Simulation summary

DFT (r2SCAN) predicts that Sn3GaSr4 (space group Pmm2) has an average partial charge on strontium by Bader partitioning of 1.34 e, an average partial charge on gallium by Bader partitioning of -1.22 e and an average partial charge on tin by Bader partitioning of -1.37 e.
r²SCAN+U gives VAlO3 (space group P1) an average partial charge on aluminum by Bader partitioning of 2.58 e, an average partial charge on vanadium by Bader partitioning of 1.90 e and an average partial charge on oxygen by Bader partitioning of -1.49 e.
DFT (r2SCAN) predicts that ZrTi2Ge (space group Cmcm) has an average partial charge on zirconium by Bader partitioning of 0.88 e, an average partial charge on titanium by Bader partitioning of 0.61 e and an average partial charge on germanium by Bader partitioning of -2.11 e.
r²SCAN+rVV10 gives PaGa2SrI8 (space group P2/m) an average partial charge on strontium by Bader partitioning of 1.55 e, an average partial charge on gallium by Bader partitioning of 0.59 e, an average partial charge on protactinium by Bader partitioning of 2.09 e and an average partial charge on iodine by Bader partitioning of -0.60 e.
DFT (r2SCAN) predicts that Mg3NiPd2 (space group P4/mmm) has an average partial charge on magnesium by Bader partitioning of 1.57 e, an average partial charge on nickel by Bader partitioning of -1.57 e and an average partial charge on palladium by Bader partitioning of -1.58 e.
DFT (r2SCAN) predicts that CuPd6Ti5 (space group Immm) has an average partial charge on titanium by Bader partitioning of 1.32 e, an average partial charge on palladium by Bader partitioning of -1.08 e and an average partial charge on copper by Bader partitioning of -0.10 e.
DFT (r2SCAN) predicts that RhScSi2 (space group Pnma) has an average partial charge on scandium by Bader partitioning of 1.56 e, an average partial charge on rhodium by Bader partitioning of -1.26 e and an average partial charge on silicon by Bader partitioning of -0.15 e.
DFT (r2SCAN) predicts that Ir2Rh3V4 (space group C2/m) has an average partial charge on vanadium by Bader partitioning of 1.14 e, an average partial charge on rhodium by Bader partitioning of -0.72 e and an average partial charge on iridium by Bader partitioning of -1.20 e.
r²SCAN+U gives MnCaO3 (space group Imma) an average partial charge on calcium by Bader partitioning of 1.61 e, an average partial charge on manganese by Bader partitioning of 2.03 e and an average partial charge on oxygen by Bader partitioning of -1.21 e.
DFT (r2SCAN) gives Ga3Nb2Sc4N3 (space group C2/c) an average partial charge on scandium by Bader partitioning of 1.61 e, an average partial charge on niobium by Bader partitioning of 1.18 e, an average partial charge on gallium by Bader partitioning of -1.06 e and an average partial charge on nitrogen by Bader partitioning of -1.88 e.
r²SCAN+rVV10 gives Na3PaCl7 (space group Cm) an average partial charge on sodium by Bader partitioning of 0.89 e, an average partial charge on protactinium by Bader partitioning of 2.52 e and an average partial charge on chlorine by Bader partitioning of -0.74 e.
r²SCAN+rVV10 predicts that CuSrSb (space group I4_1md) has an average partial charge on strontium by Bader partitioning of 1.41 e, an average partial charge on copper by Bader partitioning of -0.30 e and an average partial charge on antimony by Bader partitioning of -1.11 e.
DFT (r2SCAN) predicts that Ni11In5 (space group P2/m) has an average partial charge on nickel by Bader partitioning of -0.21 e and an average partial charge on indium by Bader partitioning of 0.46 e.
DFT (r2SCAN) predicts that BaKPO4 (space group Pnma) has an average partial charge on potassium by Bader partitioning of 0.87 e, an average partial charge on barium by Bader partitioning of 1.66 e, an average partial charge on phosphorus by Bader partitioning of 3.84 e and an average partial charge on oxygen by Bader partitioning of -1.59 e.
DFT (r2SCAN) predicts that ZrSi64 (space group P-43m) has an average partial charge on zirconium by Bader partitioning of 1.15 e and an average partial charge on silicon by Bader partitioning of -0.02 e.
DFT (r2SCAN) gives FeY3Ca (space group Pm-3m) an average partial charge on calcium by Bader partitioning of 1.09 e, an average partial charge on yttrium by Bader partitioning of 0.80 e and an average partial charge on iron by Bader partitioning of -3.47 e.
r²SCAN+rVV10 gives PdRb4P2Se8 (space group P-1) an average partial charge on rubidium by Bader partitioning of 0.82 e, an average partial charge on palladium by Bader partitioning of 0.17 e, an average partial charge on phosphorus by Bader partitioning of 0.54 e and an average partial charge on selenium by Bader partitioning of -0.56 e.
r²SCAN+rVV10 predicts that AuMgLaTe3 (space group P2_1/m) has an average partial charge on lanthanum by Bader partitioning of 1.71 e, an average partial charge on magnesium by Bader partitioning of 1.65 e, an average partial charge on gold by Bader partitioning of -0.35 e and an average partial charge on tellurium by Bader partitioning of -1.00 e.
r²SCAN+rVV10 predicts that HoSmK2Te4 (space group P2/m) has an average partial charge on potassium by Bader partitioning of 0.79 e, an average partial charge on samarium by Bader partitioning of 1.78 e, an average partial charge on holmium by Bader partitioning of 1.81 e and an average partial charge on tellurium by Bader partitioning of -1.29 e.
DFT (r2SCAN) gives garnet-type W2Nd3Li3O12 an average partial charge on lithium by Bader partitioning of 0.89 e, an average partial charge on neodymium by Bader partitioning of 2.24 e, an average partial charge on tungsten by Bader partitioning of 3.15 e and an average partial charge on oxygen by Bader partitioning of -1.31 e.
DFT (r2SCAN) predicts that Al3Zn2 (space group C2/m) has an average partial charge on zinc by Bader partitioning of -0.44 e and an average partial charge on aluminum by Bader partitioning of 0.29 e.
r²SCAN+rVV10 predicts that AgPd3Te6 (space group R3) has an average partial charge on silver by Bader partitioning of 0.14 e, an average partial charge on palladium by Bader partitioning of -0.14 e and an average partial charge on tellurium by Bader partitioning of 0.05 e.
DFT (r2SCAN) predicts that Bi2Pd6P (space group Fm-3m) has an average partial charge on palladium by Bader partitioning of -0.23 e, an average partial charge on bismuth by Bader partitioning of 0.60 e and an average partial charge on phosphorus by Bader partitioning of 0.18 e.
DFT (r2SCAN) predicts that Pt3NiLa2Ge4 (space group P-4m2) has an average partial charge on lanthanum by Bader partitioning of 1.64 e, an average partial charge on nickel by Bader partitioning of -0.21 e, an average partial charge on platinum by Bader partitioning of -1.23 e and an average partial charge on germanium by Bader partitioning of 0.15 e.
DFT (r2SCAN) predicts that Ce(CN2)F (space group Cmcm) has an average partial charge on cerium by Bader partitioning of 2.22 e, an average partial charge on carbon by Bader partitioning of 1.78 e, an average partial charge on nitrogen by Bader partitioning of -1.59 e and an average partial charge on fluorine by Bader partitioning of -0.81 e.
DFT (r2SCAN) predicts that Pt4RhNi4 (space group I4/mmm) has an average partial charge on nickel by Bader partitioning of 0.37 e, an average partial charge on rhodium by Bader partitioning of 0.01 e and an average partial charge on platinum by Bader partitioning of -0.37 e.
DFT (r2SCAN) gives Sc3P2 (space group Pnma) an average partial charge on scandium by Bader partitioning of 1.40 e and an average partial charge on phosphorus by Bader partitioning of -2.10 e.
DFT (r2SCAN) predicts that USbS (space group P4/nmm) has an average partial charge on uranium by Bader partitioning of 1.78 e, an average partial charge on antimony by Bader partitioning of -0.48 e and an average partial charge on sulfur by Bader partitioning of -1.30 e.
r²SCAN+rVV10 predicts that Cu2RbI3 (space group Cmcm) has an average partial charge on rubidium by Bader partitioning of 0.84 e, an average partial charge on copper by Bader partitioning of 0.35 e and an average partial charge on iodine by Bader partitioning of -0.51 e.
DFT (r2SCAN) gives Au4Mg3Ca (space group P4/mmm) an average partial charge on calcium by Bader partitioning of 1.39 e, an average partial charge on magnesium by Bader partitioning of 1.60 e and an average partial charge on gold by Bader partitioning of -1.54 e.
DFT (r2SCAN) predicts that Pt2ThB2C (space group I4/mmm) has an average partial charge on thorium by Bader partitioning of 2.11 e, an average partial charge on platinum by Bader partitioning of -0.68 e, an average partial charge on boron by Bader partitioning of 0.91 e and an average partial charge on carbon by Bader partitioning of -2.57 e.
DFT (r2SCAN) gives Mn3Sc2Ge (space group Ama2) an average partial charge on scandium by Bader partitioning of 1.42 e, an average partial charge on manganese by Bader partitioning of -0.48 e and an average partial charge on germanium by Bader partitioning of -1.40 e.